Mo at the Σ5 (210)[001] symmetric tilt grain boundary in bcc W, 1.11 solute atoms per nm² by r²SCAN (remark: this method missed its lab check) → minimum segregation energy over all sites, relative to the most stable bulk W site (negative if bound) -0.23 eV